1. Mg_i in amorphous Si₂N₂O, charge state q = +1, lowest-energy site per supercell, averaged over supercells: DFT-r2SCAN (remark: this method missed its lab check; a learned potential made the glass; the guest binds to a flaw of the glass in some cells; charge or spin leaves the guest in some cells) distance from Mg to its nearest atom 1.91 Å
2. cubic Ir (Fm3̄m), Mg solute substituting for Ir at the 60° dislocation with Burgers vector 1/2⟨110⟩, 1/2⟨110⟩(111) slip system, dislocation line along ⟨110⟩, one defect every 8.1 Å along the dislocation: DFT-PBEsol distance from Mg to its nearest atom (in the bulk) 2.7 Å, Löwdin charge of Mg (in the bulk) 1.16 e
3. GaAs (F-43m), Mg on Ga's site at the Ga core of the Lomer edge dislocation, Burgers vector 1/2⟨110⟩, line along ⟨110⟩, glide plane (001), core structure: 5/7 ring, one defect per 16.0 Å of line: DFT-r2SCAN (remark: the crystal between the cell's cores is strongly sheared) distance from Mg to its nearest atom (in the bulk, charge -1) 2.54 Å, Löwdin charge of Mg (in the bulk, charge -1) 1.43 e